| Crystal | Space group | Theory | Remark | Pugh's ratio B/G | Speed of longitudinal sound waves [km s⁻¹] | Transverse wave speed cT [km s⁻¹] | Debye velocity [km s⁻¹] | Debye temperature [K] | Minimum lattice thermal conductivity [W/m-K] |
|---|---|---|---|---|---|---|---|---|---|
| manganese copper germanide (Mn₂Cu₃Ge) | P6₃/mmc, #194 | r2SCAN meta-GGA | metallic, and in good metals electrons carry most of the heat | 1.82 | 5.24 | 2.95 | 3.29 | 412 | 1.1 |
| yttrium oxide fluoride | Fddd, #70 | r2SCAN meta-GGA | - | 2.29 | 6.69 | 3.52 | 3.93 | 481 | 1.3 |
| calcium lanthanum tantalum nitride (CaLa₂Ta₂N₆) | I4/mmm, #139 | r2SCAN meta-GGA | - | 1.92 | 5.64 | 3.13 | 3.48 | 423 | 1.1 |
| Ba-Ru-Zn-Ga compound BaRuZnGa₂ | P4/mmm, #123 | r2SCAN meta-GGA | metallic, and in good metals electrons carry most of the heat | 1.93 | 4.53 | 2.50 | 2.79 | 293 | 0.66 |